Q: What does MACE-MPA-0 (machine-learned potential) give for Ti₂Zn₃Al₃ (Pmmm, orthorhombic)?
A: The volume is 15.1 Å³ per atom.

Q: What does SCAN give for InBPAs (Pmn21)?
A: The formation energy is -0.07 eV per atom.

Task: estimate the r2SCAN result for Ba₃SrV₂O₈ (Amm2, orthorhombic).
Answer: formation energy -3.00 eV per atom

Q: What does r²SCAN+rVV10 give for Sc4S3 (R-3m)?
A: The density of states within about 0.2 eV of the Fermi level is 0.551 states/eV per atom.